Simulation summary

r²SCAN-D4//ωB97X-D3(BJ) predicts that the gas-phase ion-pair formation e⁻ + HfF3(NMe2) → HfF2(NMe2)⁺ + F⁻ + e⁻ (remark: not checked against measurements) has a thermochemical threshold energy at 0 K of 10.40 eV.
B2GP-PLYP-D3(BJ)//ωB97X-D3(BJ) predicts that the gas-phase electron-impact dissociative ionization WH2 + e⁻ → H⁺ + WH + 2e⁻ (remark: not checked against measurements) has a thermochemical threshold energy at 0 K of 16.41 eV.
r²SCAN-D4//ωB97X-D3(BJ) predicts that the gas-phase dissociative electron attachment e⁻ + WCl4(NH2) → WCl3(NH2)⁻ + Cl (remark: not checked against measurements) has a thermochemical threshold energy at 0 K of 1.77 eV.
CCSD(T)//ωB97X-D3(BJ) predicts that the gas-phase dissociative ionization e⁻ + ZrCl3(OMe) → ZrCl3⁺ + OCH3 + 2 e⁻ (remark: not checked against measurements) has a thermochemical threshold energy at 0 K of 13.00 eV.
ωB97M-V//ωB97X-D3(BJ) gives the gas-phase ion-pair formation e⁻ + SnCl3(OSiH3) → SnCl3⁻ + SiH3O⁺ (rearranged) + e⁻ (remark: not checked against measurements) a thermochemical threshold energy at 0 K of 5.82 eV.
PBE0-D3(BJ)//ωB97X-D3(BJ) predicts that the gas-phase dissociative electron attachment e⁻ + ZnMe(OSiMe3) → Zn(OSiMe3) + CH3⁻ (remark: not checked against measurements) has a thermochemical threshold energy at 0 K of 3.25 eV.
r²SCAN-D4//ωB97X-D3(BJ) gives the gas-phase electron-impact dissociative ionization SiHFClBr + e⁻ → Br⁺ + SiHFCl + 2e⁻ (remark: not checked against measurements) a thermochemical threshold energy at 0 K of 15.84 eV.
ωB97M-V//ωB97X-D3(BJ) predicts that the reaction SiCl2(OH2)(g) + e⁻ → SiCl(OH2)⁻(g, weakly bound fragment complex) + Cl(g) (remark: not checked against measurements) has a thermochemical threshold energy at 0 K of 3.51 eV.
B2GP-PLYP-D3(BJ)//ωB97X-D3(BJ) gives the gas-phase dissociative electron attachment e⁻ + SnMe2F → SnMe2 + F⁻ (remark: not checked against measurements) a thermochemical threshold energy at 0 K of 0.62 eV.
ωB97M-V//ωB97X-D3(BJ) gives the gas-phase dissociative electron attachment e⁻ + HfCp2Cl → HfCpCl⁻ + Cp (remark: not checked against measurements) a thermochemical threshold energy at 0 K of 3.91 eV.
CCSD(T)//ωB97X-D3(BJ) predicts that the gas-phase dissociative ionization e⁻ + SnMe2Br → SnMeBr⁺ + CH3 + 2 e⁻ (remark: not checked against measurements) has a thermochemical threshold energy at 0 K of 9.83 eV.
B2GP-PLYP-D3(BJ)//ωB97X-D3(BJ) gives the gas-phase dissociative electron attachment e⁻ + Al(CH2SiMe3)Cl2 → AlCl2 + CH2SiMe3⁻ (remark: not checked against measurements) a thermochemical threshold energy at 0 K of 2.83 eV.
B2GP-PLYP-D3(BJ)//ωB97X-D3(BJ) gives the gas-phase dissociative ionization e⁻ + Ni(EtCp)H → NiH⁺ + EtCp + 2 e⁻ (remark: not checked against measurements) a thermochemical threshold energy at 0 K of 11.23 eV.
ωB97M-V//ωB97X-D3(BJ) gives the gas-phase dissociative ionization e⁻ + SO2F2 → SO2F + F⁺ + 2 e⁻ (remark: not checked against measurements) a thermochemical threshold energy at 0 K of 21.95 eV.
r²SCAN-D4//ωB97X-D3(BJ) gives the gas-phase dissociative ionization e⁻ + SiF(NH2)3 → SiF(NH2)2 + NH2⁺ + 2 e⁻ (remark: not checked against measurements) a thermochemical threshold energy at 0 K of 15.67 eV.
PBE0-D3(BJ)//ωB97X-D3(BJ) gives gas-phase negative ion formation via e⁻ + BOI → BO⁻ + I (remark: not checked against measurements) a thermochemical threshold energy at 0 K of 1.25 eV.
r²SCAN-D4//ωB97X-D3(BJ) predicts that the gas-phase dissociative electron attachment e⁻ + nPrCHO → nPr + HCO⁻ (parent molecule: butanal) (remark: not checked against measurements) has a thermochemical threshold energy at 0 K of 3.05 eV.
PBE0-D3(BJ)//ωB97X-D3(BJ) predicts that the gas-phase dissociative electron attachment e⁻ + SiMeCl2 → SiCl2⁻ + CH3 (remark: not checked against measurements) has a thermochemical threshold energy at 0 K of 0.87 eV.
PBE0-D3(BJ)//ωB97X-D3(BJ) gives gas-phase negative ion formation via e⁻ + SbH2(NCO) → SbH(NCO)⁻ + H (remark: not checked against measurements) a thermochemical threshold energy at 0 K of 0.89 eV.
B2GP-PLYP-D3(BJ)//ωB97X-D3(BJ) gives the dipolar dissociation (DD) channel e⁻ + BrF5 → F⁻ + [BrF4]⁺ + e⁻ (gas phase) (remark: not checked against measurements) a thermochemical threshold energy at 0 K of 9.84 eV.
r²SCAN-D4//ωB97X-D3(BJ) gives electron ionization of gaseous MgCl(NCO) with neutral loss of MgCl to leave NCO⁺ and 2 free electrons (remark: not checked against measurements) a thermochemical threshold energy at 0 K of 16.28 eV.
PBE0-D3(BJ)//ωB97X-D3(BJ) gives the gas-phase dissociative electron attachment e⁻ + InF(OH) → In(OH) + F⁻ (remark: not checked against measurements) a thermochemical threshold energy at 0 K of -0.39 eV.
PBE0-D3(BJ)//ωB97X-D3(BJ) predicts that the loss of H⁻ from CH2Cl2 on gas-phase electron attachment to leave neutral CHCl2 (remark: not checked against measurements) has a thermochemical threshold energy at 0 K of 3.28 eV.
B2GP-PLYP-D3(BJ)//ωB97X-D3(BJ) gives the gas-phase dipolar dissociation e⁻ + Pt(OH) → Pt⁺ + OH⁻ + e⁻ (remark: not checked against measurements) a thermochemical threshold energy at 0 K of 10.17 eV.